Simulation summary

compound & space group & functional & result \\
\hline
tetragonal Tl$_{2}$NbCl$_{6}$ & I4/mmm & r²SCAN+rVV10 & nearest neighbours (Nb–Cl) 2.37 Å; nearest neighbours (Tl–Cl) 3.43 Å \\
Na3Tl2I5 & R-3m & r²SCAN+rVV10 & nearest neighbours (Na–I) 3.21 Å; nearest neighbours (Tl–I) 3.47 Å \\
orthorhombic Tl$_{2}$Pu$_{2}$Cl$_{7}$ & Cmmm & r²SCAN+U & nearest neighbours (Pu–Cl) 2.86 Å; nearest neighbours (Tl–Cl) 3.11 Å \\
Pr3RuI3 & P21/m & r²SCAN+rVV10 & nearest neighbours (Pr–Ru) 2.67 Å; nearest neighbours (Pr–I) 3.23 Å \\
Rb2SmTmS4 & P2/m & r²SCAN+rVV10 & nearest neighbours (Tm–S) 2.73 Å; nearest neighbours (Sm–S) 2.80 Å; nearest neighbours (Rb–S) 3.27 Å \\
orthorhombic Sr$_{3}$LaAl$_{3}$TaO$_{12}$ & Amm2 & r2SCAN & nearest neighbours (Al–O) 1.89 Å; nearest neighbours (Ta–O) 1.94 Å; nearest neighbours (La–O) 2.53 Å; nearest neighbours (Sr–O) 2.60 Å \\
Pd5In2Al & Pbam & r2SCAN & nearest neighbours (Pd–Al) 2.56 Å; nearest neighbours (Pd–In) 2.74 Å \\
rhombohedral Sc$_{4}$Rh$_{3}$Pd & R$\bar{3}$m & r2SCAN & nearest neighbours (Sc–Rh) 2.76 Å; nearest neighbours (Sc–Pd) 2.81 Å \\
monoclinic Mn$_{2}$Pd$_{6}$Pt & C2/m & r2SCAN & nearest neighbours (Pd–Pd) 2.70 Å; nearest neighbours (Mn–Pd) 2.71 Å; nearest neighbours (Mn–Pt) 2.74 Å \\
tetragonal LaScSn$_{6}$ & P4/mmm & r2SCAN & nearest neighbours (Sc–Sn) 3.21 Å; nearest neighbours (Sn–Sn) 3.21 Å; nearest neighbours (La–Sn) 3.36 Å \\
orthorhombic Nb$_{6}$ZnIn & Cmmm & r2SCAN & nearest neighbours (Nb–Zn) 2.79 Å; nearest neighbours (Nb–Nb) 2.82 Å; nearest neighbours (Nb–In) 2.87 Å \\
LiSbP2O7 & P21 & r2SCAN & nearest neighbours (P–O) 1.49 Å; nearest neighbours (Li–O) 1.86 Å; nearest neighbours (Sb–O) 2.03 Å \\
tetragonal Cr$_{5}$B$_{2}$P & I4/mcm & r2SCAN & nearest neighbours (B–B) 1.84 Å; nearest neighbours (Cr–B) 2.17 Å; nearest neighbours (Cr–P) 2.37 Å \\
orthorhombic Li$_{4}$SiSe$_{4}$ & Cmcm & r2SCAN & nearest neighbours (Si–Se) 2.27 Å; nearest neighbours (Li–Se) 2.47 Å \\
Ba4Sr4Ca5 & I4/m & r2SCAN & nearest neighbours (Ca–Ca) 3.87 Å; nearest neighbours (Ba–Ca) 4.09 Å; nearest neighbours (Sr–Ca) 4.11 Å \\
CdMoSbO6 & P42nm & r²SCAN+U & nearest neighbours (Mo–O) 1.91 Å; nearest neighbours (Sb–O) 1.94 Å; nearest neighbours (Cd–O) 2.16 Å \\
Bi2Cu2O2TeS & P4mm & r2SCAN & nearest neighbours (Bi–O) 2.30 Å; nearest neighbours (Cu–S) 2.34 Å; nearest neighbours (Cu–Te) 2.71 Å \\
tetragonal Cs$_{2}$RaAm$_{2}$O$_{7}$ & I4/mmm & r2SCAN & nearest neighbours (Am–O) 1.96 Å; nearest neighbours (Ra–O) 2.99 Å; nearest neighbours (Cs–O) 3.12 Å \\
Rh3Pt8Cu2 & P-1 & r2SCAN & nearest neighbours (Pt–Cu) 2.67 Å; nearest neighbours (Rh–Pt) 2.67 Å; nearest neighbours (Pt–Pt) 2.70 Å \\
monoclinic K$_{2}$WO$_{2}$F$_{4}$ & C2/m & r2SCAN & nearest neighbours (W–O) 1.81 Å; nearest neighbours (W–F) 1.92 Å; nearest neighbours (K–F) 2.81 Å \\
monoclinic Ho$_{3}$NTe$_{3}$ & P2$_{1}$/c & r²SCAN+rVV10 & nearest neighbours (Ho–N) 2.18 Å; nearest neighbours (Ho–Te) 2.99 Å \\
rhombohedral Na$_{2}$CaPbBr$_{6}$ & R3 & r²SCAN+rVV10 & nearest neighbours (Ca–Br) 2.87 Å; nearest neighbours (Na–Br) 2.88 Å; nearest neighbours (Pb–Br) 2.99 Å \\
hexagonal BaRhZn & P$\bar{6}$m2 & r2SCAN & nearest neighbours (Rh–Zn) 2.50 Å; nearest neighbours (Ba–Zn) 3.43 Å \\
hexagonal Mg$_{3}$Ni$_{2}$PdIn$_{3}$ & P$\bar{6}$2m & r2SCAN & nearest neighbours (Mg–Pd) 2.64 Å; nearest neighbours (Mg–Ni) 2.73 Å; nearest neighbours (Ni–In) 2.82 Å \\
Ca5Ni6Ge6 & Im-3m & r2SCAN & nearest neighbours (Ni–Ge) 2.45 Å; nearest neighbours (Ca–Ge) 2.98 Å; nearest neighbours (Ca–Ni) 2.99 Å \\
tetragonal MgTi$_{2}$Co$_{2}$Ir$_{2}$Al & P$\bar{4}$m2 & r2SCAN & nearest neighbours (Ir–Al) 2.59 Å; nearest neighbours (Ti–Co) 2.59 Å; nearest neighbours (Ti–Ir) 2.59 Å; nearest neighbours (Mg–Co) 2.63 Å \\
cubic ZrTaW$_{4}$ & F$\bar{4}$3m & r2SCAN & nearest neighbours (W–W) 2.66 Å; nearest neighbours (Ta–W) 3.13 Å; nearest neighbours (Zr–W) 3.13 Å \\
Ti2NbSb & P4/mmm & r2SCAN & nearest neighbours (Ti–Nb) 2.86 Å; nearest neighbours (Ti–Sb) 2.90 Å \\
orthorhombic La$_{3}$Al$_{2}$Si$_{3}$ & Cmcm & r2SCAN & nearest neighbours (Si–Si) 2.35 Å; nearest neighbours (Al–Si) 2.49 Å; nearest neighbours (La–Si) 3.08 Å; nearest neighbours (La–Al) 3.16 Å \\
orthorhombic Sn$_{5}$SbSe$_{7}$ & Cmcm & r²SCAN+rVV10 & nearest neighbours (Sn–Se) 2.79 Å; nearest neighbours (Sb–Se) 2.83 Å \\
orthorhombic Ca$_{2}$In$_{6}$Ga & Cmmm & r2SCAN & nearest neighbours (In–In) 2.87 Å; nearest neighbours (In–Ga) 3.38 Å; nearest neighbours (Ca–In) 3.42 Å \\
TiFeNiZn & F-43m & r2SCAN & nearest neighbours (Fe–Zn) 2.53 Å; nearest neighbours (Ti–Fe) 2.53 Å; nearest neighbours (Ti–Ni) 2.53 Å \\